First-principles data

Calculations on Tl₂Ag₂TiSe₄ (C222) with r2SCAN+rVV10 yield a field gradient Vzz (Se) of 10.2 ×10²¹ V/m² and a field gradient's asymmetry (Se) of 0.75.

With DFT-r2SCAN, we obtain for SrAg₂GaGe (I4mm) a field gradient Vzz (Ga) of -0.70 ×10²¹ V/m², a field gradient's asymmetry (Ga) of 0.00, a quadrupole coupling size (Ga) of 2.91 MHz, a highest NQR line (Ga) of 1.45 MHz, a field gradient Vzz (Ge) of 5.28 ×10²¹ V/m² and a field gradient's asymmetry (Ge) of 0.00.

With DFT-r2SCAN, we obtain for Li₃La₃InSi₂ (P6̄2m) a field gradient Vzz (Li) of 0.03 ×10²¹ V/m², a field gradient Vzz (La) of 13.3 ×10²¹ V/m², a field gradient's asymmetry (La) of 0.49, a quadrupole coupling size (La) of 66.5 MHz, a highest NQR line (La) of 13.9 MHz and a field gradient Vzz (In) of 14.6 ×10²¹ V/m².

With r2SCAN+U, we obtain for SrLaMnNbO6 (Pc) a field gradient Vzz (Sr) of -4.79 ×10²¹ V/m², a field gradient's asymmetry (Sr) of 0.39, a quadrupole coupling size (Sr) of 35.3 MHz, a highest NQR line (Sr) of 5.81 MHz, a field gradient Vzz (La) of -10.5 ×10²¹ V/m² and a field gradient's asymmetry (La) of 0.35.

Calculations on Ni2Ga2Si (P-3m1) with DFT-r2SCAN yield a field gradient Vzz (Ni) of 0.36 ×10²¹ V/m², a field gradient's asymmetry (Ni) of 0.00, a quadrupole coupling size (Ni) of 1.40 MHz, a highest NQR line (Ni) of 0.698 MHz, a field gradient Vzz (Ga) of -5.09 ×10²¹ V/m² and a field gradient's asymmetry (Ga) of 0.00.

Calculations on CsAg₃HfS₄ (P4̄3m) with r2SCAN+rVV10 yield a field gradient Vzz (Cs) of 0.00 ×10²¹ V/m², a field gradient Vzz (Ag) of -4.36 ×10²¹ V/m², a field gradient's asymmetry (Ag) of 0.00, a field gradient Vzz (Hf) of 0.00 ×10²¹ V/m², a field gradient Vzz (S) of -6.76 ×10²¹ V/m² and a field gradient's asymmetry (S) of 0.00.

With r2SCAN+rVV10, we obtain for MnAl₂Te₄ (I4̄) a field gradient Vzz (Mn) of 0.73 ×10²¹ V/m², a field gradient's asymmetry (Mn) of 0.01, a quadrupole coupling size (Mn) of 5.86 MHz, a highest NQR line (Mn) of 1.76 MHz, a field gradient Vzz (Te) of -24.1 ×10²¹ V/m² and a field gradient's asymmetry (Te) of 0.68.

With r2SCAN+U+rVV10, we obtain for NiH₂P₂O₆·6H₂O (P2₁/c) a field gradient Vzz (Ni) of 3.26 ×10²¹ V/m², a field gradient's asymmetry (Ni) of 0.30, a quadrupole coupling size (Ni) of 12.8 MHz, a highest NQR line (Ni) of 6.47 MHz, a field gradient Vzz (P) of 4.43 ×10²¹ V/m² and a field gradient's asymmetry (P) of 0.28.